## amorphous SiO2 with 4.1 OH/nm², reaction O-[C5H13O2Si]* + Hf(NMe2)4 → O-Hf(NMe2)3* + [C5H13O2Si]NMe2 (Hf(NMe2)4 = tetrakis(dimethylamido)hafnium) at a full inhibitor layer of trimethoxy(propyl)silane (bound by Si(nPr)(OMe)3 + H* → SiC5H13O2* + CH4O; 2.8 per nm²), 1.45 nm² surface unit cell, gas-phase pressure of 10 Pa
transition-state theory on r²SCAN+rVV10 results
remark: not checked against measurements; one patch of a glass that a learned potential made; the slab has a lower form; with estimated vibrations
log10(net TOF / s⁻¹) at 150 °C, without competing reactions: -29.9
log10(net TOF / s⁻¹) at 250 °C, without competing reactions: -25.3
log10(net TOF / s⁻¹) at 350 °C, without competing reactions: -22.0